Computed values

PET-OMAD-S+D3(BJ) (machine-learned potential) gives Li₂Zn₂AsP (space group P4̄m2) an energy of mixing from LiZnP and LiZnAs in the F-43m structure of 4.328 meV/atom. WC predicts that Li4Zn4As3P (space group P-43m) (remark: doubtful: it includes the strain energy of another functional's geometry) has an energy of mixing from LiZnP and LiZnAs in the F-43m structure of 3.391 meV/atom.